Calculated properties

| Formula | System | Theory | Remark | d(H–H) at the saddle point for the bond being cleaved [Å] | Rigid-slab imaginary frequency at the first-order saddle point, given as a positive number [1/cm] | net Bader charge of the adsorbate at the transition state [e] | Zero-point vibrational energy correction to the forward reaction barrier [eV] |
|---|---|---|---|---|---|---|---|
| reaction H2* → 2 H* on Si-terminated tetragonal WSi2(112) precovered with 4.8 CH per nm² | lateral cell area: 1.24 nm² | rev-vdW-DF2 | the surface itself rearranges | 0.90 | 603 | -0.20 | -0.01 |